Computed values

Formula	Symmetry	Case	Functional	Electron affinity χ [eV]
HfGeO4	P-421m	(100) surface plane, 11.6 Å thick	TASK	2.99